Simulation summary

the Sr-Cu-Sn-Bi compound SrCu2Sn2Bi4 (space group P1) was studied in r2SCAN, where its average volume per atom equals 29.9 Å³/atom.